Simulation summary

r²SCAN run on Rh-Pd-Ga compound RhPdGa2 (C2/m) finished: reflectance at 450 nm = 46 %, reflectance at 550 nm = 51 %, reflectance at 633 nm = 52 %, reflectance at 650 nm = 53 %
r²SCAN run on Ta-Fe-Co compound Ta2FeCo3 (R-3m) finished: CIELAB lightness L* = 81, CIE 1976 a* coordinate = 0.00, CIELAB b* = 1, chroma (C*ab) = 1
r²SCAN run on calcium manganese phosphide Ca3MnP3 (Imm2) finished: Mn magnetic moment = 3.49 Bohr magnetons
r2SCAN+U run on dysprosium ferrite (Pnma) finished: bulk modulus B = 197 GPa
r2SCAN+rVV10 run on LaYAg2Bi4 (P4mm) finished: single-crystal elastic constant C11 = 107 GPa, single-crystal elastic constant C12 = 52.4 GPa, single-crystal elastic constant C13 = 50.6 GPa, single-crystal elastic constant C33 = 71.2 GPa, single-crystal elastic constant C44 = 28.8 GPa, single-crystal elastic constant C66 = 45.9 GPa
r²SCAN run on Cu2AuGeS4 (I-42m) finished: single-crystal elastic constant C11 = 104 GPa, single-crystal elastic constant C12 = 75.9 GPa, single-crystal elastic constant C13 = 72.2 GPa, single-crystal elastic constant C33 = 101 GPa, single-crystal elastic constant C44 = 33.7 GPa, single-crystal elastic constant C66 = 44.4 GPa
r²SCAN run on Y-Ni-Ag compound Y3Ni8Ag (R3m) finished: shear elastic modulus = 57.3 GPa, modulus of elasticity = 151 GPa, Poisson's coefficient ν = 0.31, theoretical density = 8.07 g/cm^3, bulk modulus = 135 GPa, AU = 0.14
r²SCAN run on Ti-Ni-Zn compound TiNiZn3 (Pm-3m) finished: absorptive part of the interband relative permittivity at 0.5 eV = 66, absorptive part of the interband relative permittivity at 0.75 eV = 54, absorptive part of the interband relative permittivity at 1 eV = 46, absorptive part of the interband relative permittivity at 1.25 eV = 37, absorptive part of the interband relative permittivity at 1.5 eV = 22, absorptive part of the interband relative permittivity at 2 eV = 16
r2SCAN+U run on MgNiP2O7 (P-1) finished: mean net atomic charge of Mg from Bader analysis = 1.79 e, mean net atomic charge of Ni from Bader analysis = 1.43 e, mean net atomic charge of P from Bader analysis = 3.89 e, mean net atomic charge of O from Bader analysis = -1.57 e
r²SCAN run on Sr-Ca-Pd compound SrCaPd (P2_1/c) finished: absorptive part of the interband relative permittivity at 3 eV = 5.1, absorptive part of the interband relative permittivity at 5 eV = 2.6
r²SCAN run on SrNiSn3 (Pmn21) finished: ⟨V_Bader⟩(Sr) = 19.2 Å³, ⟨V_Bader⟩(Ni) = 17.2 Å³, ⟨V_Bader⟩(Sn) = 29.1 Å³
r²SCAN run on LiAgGa2Se4 (I-4) finished: atomic volume = 24.1 Å3/atom
r²SCAN run on Sc-Ta-Co compound Sc2TaCo9 (R-3m) finished: formation energy = -0.09 eV/atom
r²SCAN run on BiIn2TeO8 (Cmmm) finished: CIELAB lightness L* = 45, CIE 1976 a* coordinate = -1, CIELAB b* = -4, chroma (C*ab) = 4
r²SCAN run on Ta-Rh-Ga compound Ta2RhGa3 (P6_3/mmc) finished: Ta-site Vzz = -3.75 ×10²¹ V/m², (Vxx − Vyy)/Vzz at the Ta site = 0.00, abs(CQ) for Ta = 287 MHz, highest pure quadrupole resonance frequency of tantalum = 61.6 MHz, Rh-site Vzz = 1.78 ×10²¹ V/m², (Vxx − Vyy)/Vzz at the Rh site = 0.00
r²SCAN run on Sr-Zn-Al compound Sr6ZnAl2 (Immm) finished: closest Al–Al contact distance = 2.58 angstrom, shortest Sr–Al distance = 3.34 angstrom, shortest Sr–Zn distance = 3.54 angstrom
r²SCAN run on CaPd2SiAs (I4mm) finished: bare plasma frequency ωpl = 4.46 eV, √⟨v_F²⟩ = 5.66 ×10⁵ m/s, ρ0λ product = 14.3 ×10⁻¹⁶ Ω m², ħω_p,min = 3.83 eV, largest principal plasma frequency = 5.52 eV, electrical resistivity times electron mean free path (ρ·λ) for transport along the best axis = 10.0 ×10⁻¹⁶ Ω m²
r2SCAN+rVV10 run on Ag2NCl3 (C2/m) finished: N-site Vzz = -10.5 ×10²¹ V/m², (Vxx − Vyy)/Vzz at the N site = 0.00, abs(CQ) for N = 5.18 MHz, highest pure quadrupole resonance frequency of nitrogen = 3.89 MHz
r2SCAN+rVV10 shifted to the HSE06 gap run on C9H14AgN5S3 (P6_3/m) finished: E_onset (direct absorption, α = 1/μm) = 4.57 eV, calculated absorption onset relative to the band gap = 0.25 eV, E_onset (direct absorption, α = 10/μm) = 5.07 eV, α_dir(589 nm) = 0.00 per μm, ideal solar conversion efficiency of a 0.5 micron thick PV cell without phonon-assisted absorption = 0.0 %
r²SCAN run on Sc4C2O (R-3m) finished: mean net atomic charge of Sc from Bader analysis = 1.50 e, mean net atomic charge of C from Bader analysis = -2.25 e, mean net atomic charge of O from Bader analysis = -1.51 e
r2SCAN+rVV10 run on Mg-Bi compound MgBi3 (Imm2) finished: calculated band-gap energy (incl. SOC) = 0.00 eV
r²SCAN run on Na3Mn2USe6 (C2/m) finished: formation energy = -1.29 eV/atom
r2SCAN shifted to the HSE06 gap run on Pb2MgNpO8 (Cmmm) finished: refractive index extrapolated to infinite wavelength = 2.16, ion-clamped dielectric constant = 4.64, n(589 nm) = 2.23, double refraction at long wavelengths = 0.166, Δn(589 nm) = 0.171, reciprocal dispersive power = 20
r²SCAN run on Y-Co-Ni compound Y2CoNi3 (R-3m) finished: formation energy = -0.26 eV/atom